Task: estimate the r2SCAN with spin–orbit coupling result for electrons in BaCaSi (P4/nmm) (remark: The undoped crystal's own electrons and holes change the coefficient by 10 μV/K or more up to 10¹⁸ per cm³ at 300 K, up to 10¹⁹ at 600 K and up to 10¹⁹ at 900 K, and the second set's often at heavier doping and lower temperature too. Those values hang on the gap, and on giving electrons and holes the same relaxation time. r2SCAN usually makes a gap too narrow. HSE06 gives these bands a gap of 0.44 eV).
Answer: Seebeck coefficient at 600 K (doping 1e+18 per cm³) -155 μV/K, Seebeck coefficient at 600 K (doping 1e+19 per cm³) -187 μV/K and Seebeck coefficient at 600 K (doping 1e+20 per cm³) -94 μV/K

Q: What does r2SCAN+rVV10 give for CoC6O2N6H8 (#12) (remark: has imaginary modes; without LO-TO splitting)?
A: The highest zone-center phonon frequency is 3312 cm-1.